Computed values

| Crystal | Symmetry | System | Theory | Remark | Result |
|---|---|---|---|---|---|
| PtTa8 | Fmmm, orthorhombic | Zr_{Ta} center (next to 8 Ta), 1 in every 32 substituted | DFT-r2SCAN | - | electronic DOS in a window of about ±0.4 eV centered on the Fermi energy 0.868 states/eV per atom |
| GaFe8Sc3 | R3m, rhombohedral | - | WC | - | electronic DOS in a window of about ±0.4 eV centered on the Fermi energy 0.826 states/eV per atom; degree of spin polarisation around EF -6.72 %; largest atomic spin magnetic moment 1.774 Bohr magnetons |
| Cu3MgO4 | Cmmm, orthorhombic | - | DFT (LDA) | - | electronic DOS in a window of about ±0.4 eV centered on the Fermi energy 0.424 states/eV per atom; degree of spin polarisation around EF -16.91 %; largest atomic spin magnetic moment 0.568 Bohr magnetons |
| SnGaPt4 | P4/mmm, tetragonal | neutral v_{Sn} center, supercell size: 24 atoms | SCAN+rVV10 | - | electronic DOS in a window of about ±0.4 eV centered on the Fermi energy 0.419 states/eV per atom |
| CoV2 | I4/mcm, tetragonal | - | DFT-HSE06 | - | electronic DOS in a window of about ±0.4 eV centered on the Fermi energy 0.708 states/eV per atom |
| CaPtAuAl2 | P4/nmm | - | OFR2 | - | electronic DOS in a window of about ±0.4 eV centered on the Fermi energy 0.497 states/eV per atom |
| MoHfN2 | P312, trigonal | vanadium-for-Mo substitution (site 3 of 3), 1 in every 9 substituted | v2-sregTM | - | electronic DOS in a window of about ±0.4 eV centered on the Fermi energy 0.345 states/eV per atom |
| SrFeGa4 | Pmma | Ge substituting for Ga (4-fold site), 1 in 16 | DFT-HSE06 | - | electronic DOS in a window of about ±0.4 eV centered on the Fermi energy 0.297 states/eV per atom; degree of spin polarisation around EF -13.36 %; largest atomic spin magnetic moment 2.582 Bohr magnetons |
| NiIrGe2Si2 | R-3m, rhombohedral | neutral Si_{Ir} center, supercell size: 24 atoms | DFT-HSE06 | - | electronic DOS in a window of about ±0.4 eV centered on the Fermi energy 0.262 states/eV per atom |
| ZnAgPd2 | Fm-3m, cubic | Pt_{Pd} center, 1 in every 16 substituted | DFT-HSE06 | - | electronic DOS in a window of about ±0.4 eV centered on the Fermi energy 0.178 states/eV per atom |
| IrMoV2 | Fm-3m, cubic | Ni_{Ir} center, 1 in every 8 substituted | DFT-HSE06 | - | electronic DOS in a window of about ±0.4 eV centered on the Fermi energy 0.490 states/eV per atom; degree of spin polarisation around EF 71.73 %; total magnetization of the cell 10.27 Bohr magnetons; largest atomic spin magnetic moment 1.238 Bohr magnetons |
| Ga3AgSr2 | Fmmm, orthorhombic | Al_{Ga} center (site 1 of 2), 1 in every 18 substituted | DFT-r2SCAN | - | electronic DOS in a window of about ±0.4 eV centered on the Fermi energy 0.549 states/eV per atom |
| In2La6CO | Fm-3m, cubic | - | DFT-r2SCAN | - | electronic DOS in a window of about ±0.4 eV centered on the Fermi energy 0.511 states/eV per atom |
| NaCl-type InP | - | - | WC | - | electronic DOS in a window of about ±0.4 eV centered on the Fermi energy 0.497 states/eV per atom |
| Sn2NiAuPd | P3m1, trigonal | Pb_{Sn} center (next to 3 Ni and 3 Pd), 1 in every 12 substituted | rMS-RPBEl | - | electronic DOS in a window of about ±0.4 eV centered on the Fermi energy 0.376 states/eV per atom |
| Al3IrTi2 | P6_3/mmc, hexagonal | Ag_{Ir} center, 1 in every 6 substituted | DFT-r2SCAN | - | electronic DOS in a window of about ±0.4 eV centered on the Fermi energy 0.556 states/eV per atom; degree of spin polarisation around EF 6.62 %; largest atomic spin magnetic moment 1.089 Bohr magnetons |
| SnIn3Ag2Cu2Ni4 | Imm2, orthorhombic | - | SG4 | - | electronic DOS in a window of about ±0.4 eV centered on the Fermi energy 0.462 states/eV per atom |
| Zr2VTe6 | - | neutral Te vacancy (next to 2 V and 1 Zr) in a sheet, 27-atom cell | TM | - | electronic DOS in a window of about ±0.4 eV centered on the Fermi energy 0.472 states/eV per atom; degree of spin polarisation around EF 32.82 %; largest atomic spin magnetic moment 1.656 Bohr magnetons |
| CrTaP | P-62m, hexagonal | - | optB88-vdW | - | electronic DOS in a window of about ±0.4 eV centered on the Fermi energy 0.731 states/eV per atom; degree of spin polarisation around EF 11.29 %; largest atomic spin magnetic moment 0.183 Bohr magnetons |
| NbTe3 | P2_1/m, monoclinic | - | r2SCAN+rVV10 | - | electronic DOS in a window of about ±0.4 eV centered on the Fermi energy 0.452 states/eV per atom |
| VHf3C4 | Pm-3m, cubic | - | WC | - | electronic DOS in a window of about ±0.4 eV centered on the Fermi energy 0.359 states/eV per atom |
| Al7AuSr2 | P4mm, tetragonal | Ga_{Al} center (site 1 of 5), 1 in every 28 substituted | DFT (LDA) | - | electronic DOS in a window of about ±0.4 eV centered on the Fermi energy 0.306 states/eV per atom |
| W3Cr2Sc | Cm, monoclinic | - | DFT-PBEsol | - | electronic DOS in a window of about ±0.4 eV centered on the Fermi energy 0.786 states/eV per atom; mixing energy relative to ScCr5 and ScW5 in the C2/m structure 6.470 meV/atom |
| Ag2Pt3 | P-3m1, trigonal | Zn_{Pt} center (next to 3 Ag and 9 Pt), 1 in every 21 substituted | DFT-PBEsol | - | electronic DOS in a window of about ±0.4 eV centered on the Fermi energy 0.739 states/eV per atom |
| 1T-SiTe2 | P-3m1 | Au substituting for Si, 5.56% Au | r2SCAN+rVV10 | - | electronic DOS in a window of about ±0.4 eV centered on the Fermi energy 0.349 states/eV per atom |
| Mo3Ge2Si4 | I4/mmm, tetragonal | Bi_{Ge} center, doped with 25% bismuth | DFT-r2SCAN | - | electronic DOS in a window of about ±0.4 eV centered on the Fermi energy 0.197 states/eV per atom |
| Ag5Cu2 | C2/m | neutral Ag-on-Cu antisite, 35-atom cell | HSE12s | - | electronic DOS in a window of about ±0.4 eV centered on the Fermi energy 0.237 states/eV per atom |
| GaRh7 | Fm-3m, cubic | - | rev-vdW-DF2 | - | electronic DOS in a window of about ±0.4 eV centered on the Fermi energy 1.058 states/eV per atom |
| Al4CuAg2 | R3m, rhombohedral | In_{Al} center (next to 3 Ag, 6 Al and 3 Cu), 1 in every 16 substituted | DFT-r2SCAN | - | electronic DOS in a window of about ±0.4 eV centered on the Fermi energy 0.319 states/eV per atom |
| ZnPd4La | Cmmm, orthorhombic | neutral La_{i} center, supercell size: 36 atoms | DFT-HSE06 | - | electronic DOS in a window of about ±0.4 eV centered on the Fermi energy 0.296 states/eV per atom |
| Ag7Pd2 | P-31m, trigonal | Au_{Ag} center (next to 10 Ag and 2 Pd), 1 in every 21 substituted | AM05 | doubtful | electronic DOS in a window of about ±0.4 eV centered on the Fermi energy 0.359 states/eV per atom |
| Ga5AlN5As | Cm | - | DFT-PBEsol | - | electronic DOS in a window of about ±0.4 eV centered on the Fermi energy 0.047 states/eV per atom |